Simulation summary

[r²SCAN] ScNi2Ga on CdZnTe2(001): interfacial energy γ = 0.02 J/m^2
[r²SCAN] α-FeSi2/diamond(110) stack: interfacial energy γ = 4.60 J/m^2
[r²SCAN] WSi2 on Si(111), with segregated Bi: interfacial energy γ = 1.88 J/m^2
[r²SCAN] ErPt2 on Ge(001): interfacial energy γ = 0.43 J/m^2
[r²SCAN] WIr/InGaP2(110) stack: interfacial energy γ = 1.00 J/m^2
[r²SCAN] MgY/3C-SiC(110) stack: interfacial energy γ = 1.23 J/m^2
[r²SCAN] ZrN on 4H-SiC(000-1): interfacial energy γ = 1.08 J/m^2
[r²SCAN] YIn3/β-Ga2O3(100) stack: interfacial energy γ = -2.74 J/m^2
[r²SCAN] yttrium arsenide/InAlAs2(001) stack: interfacial energy γ = 1.12 J/m^2
[r²SCAN] YSn3/zinc oxide (10-10) stack: interfacial energy γ = -1.46 J/m^2
[r²SCAN] Zr3Ir/6H-SiC(000-1) stack: interfacial energy γ = 0.71 J/m^2
[r²SCAN] V on CdSe(0001): interfacial energy γ = 0.04 J/m^2
[r²SCAN] AuZn/O-terminated diamond(111) stack: interfacial energy γ = -2.47 J/m^2
[r²SCAN] Er3Si5/silicon(110) stack, with interfacial N: interfacial energy γ = -0.01 J/m^2
[r²SCAN] V3Pd/silicon(001) stack: interfacial energy γ = 0.44 J/m^2
[r²SCAN] C49-TiSi2 on Ga2AsSb(001): interfacial energy γ = 0.59 J/m^2